DFT results

crystal, space group, method, remark, result
triclinic Cs₃GaI₅K, "P1, no. 1", DFT (PBEsol), -, average ε∞ 3.365; direction-averaged n(0) 1.834
monoclinic ordered Sn₀.₅Si₂.₅P₄, "Pm, no. 6", r2SCAN meta-GGA, "doubtful: the cells may differ in a second way, such as a distortion that only some of them made, so their differences needn't come from the stated change", ΔEf -0.08 eV atom⁻¹
rhombohedral CsScSe₂, "R3m, no. 160", PET-OMat-S (machine-learned potential), -, lowest Γ-point phonon frequency excluding acoustic modes (imaginary reported as negative) 57.11 1/cm
trigonal ordered Rb₀.₅K₁.₅NaAs, "P3m1, no. 156", DFT (PBEsol), -, atomic volume 32.6 Å³ per atom